Simulation summary

cubic Mo$_{4}$GaSe$_{8}$, +1.6% biaxial strain in the (001) plane by LAK → largest local spin magnetic moment μ$_{spin}$ 0.254 Bohr magnetons